Ba3IrLu2O9 [P-3m1]
functional: r2SCAN shifted to the HSE06 gap
n⊥c (λ = 589 nm): 3.17
c-axis refractive index at 589 nm: 3.01

C7H4OBr2 [P21/m]
functional: r2SCAN+rVV10 shifted to the HSE06 gap
refractive index at 589 nm for light polarized at 35° to a: 1.63
refractive index for 589 nm light polarised parallel to the b-axis: 2.33
RI at 589 nm (30° from the c axis): 2.42

F4HNa5 [R-3m]
functional: r2SCAN shifted to the HSE06 gap
n⊥c (λ = 589 nm): 1.42
c-axis refractive index at 589 nm: 1.40

Cs2NpSe4Tm [P2/m]
functional: r2SCAN+rVV10 shifted to the HSE06 gap
refractive index at 589 nm normal to the ab plane: 2.37
refractive index for 589 nm light polarised parallel to the b-axis: 2.64
refractive index for 589 nm light polarised parallel to the a-axis: 2.60

N9NbSi2Sr7 [P2_1/m]
functional: r2SCAN shifted to the HSE06 gap
RI at 589 nm (28° from the c axis): 2.32
refractive index at 589 nm for light polarized at 28° to a: 2.40
refractive index for 589 nm light polarised parallel to the b-axis: 2.45

C12H10Li2N4O10 [P2_1/m]
functional: r2SCAN+rVV10 shifted to the HSE06 gap
refractive index at 589 nm for light polarized at 27° to a: 1.49
RI at 589 nm (17° from the c axis): 1.86
refractive index for 589 nm light polarised parallel to the b-axis: 1.96

At2Cl2Cs2Pb [I4/mmm]
functional: r2SCAN+rVV10 shifted to the HSE06 gap
n⊥c (λ = 589 nm): 2.02
c-axis refractive index at 589 nm: 2.29

cobalt(II) tetrachloroaluminate [C2/c]
functional: r2SCAN+U+rVV10 shifted to the HSE06 gap
refractive index at 589 nm normal to the bc plane: 1.71
refractive index for 589 nm light polarised parallel to the b-axis: 1.73
c-axis refractive index at 589 nm: 1.75

Na2TlVBr6 [P1]
functional: r2SCAN+U+rVV10 shifted to the HSE06 gap
principal refractive index at 589 nm (39° from b): 2.05
RI at 589 nm (45° from the c axis): 2.15
n (λ = 589 nm, E along another direction 45° from c): 2.18

NaLuP2Se6 [P-31c]
functional: r2SCAN+rVV10 shifted to the HSE06 gap
n⊥c (λ = 589 nm): 2.78
c-axis refractive index at 589 nm: 2.48

AgCl4K2Li [Imma]
functional: r2SCAN+rVV10 shifted to the HSE06 gap
refractive index for 589 nm light polarised parallel to the a-axis: 1.71
refractive index for 589 nm light polarised parallel to the b-axis: 1.72
c-axis refractive index at 589 nm: 1.71

CsI6K2Pu [R3]
functional: r2SCAN+rVV10 shifted to the HSE06 gap
n⊥c (λ = 589 nm): 1.75
c-axis refractive index at 589 nm: 1.77